compound, space group, system, functional, calculated direct band gap [eV]
LiH, Fm-3m, "(001) surface, 10.1 Å film", PBE, 2.806